- As2Se3 in non-crystalline form, reaction Se-Se + HF → Se-F + H-Se of one molecule with one Se-Se bond, at one 2.33 Å bond picked as typical, with the attacked Se bonded to 1 Se and 1 As, and the leaving Se to 1 Se and 1 As at an angle of 103° to the bond: r²SCAN+rVV10 (remark: this method missed its lab check on reaction energies; a learned potential made the glass) free energy of reaction (each gas at 1 bar, 25 °C) 1.77 eV, free energy of reaction (each gas at 1 bar, 400 °C) 2.25 eV, free energy of reaction (each gas at 1 bar, 900 °C) 2.87 eV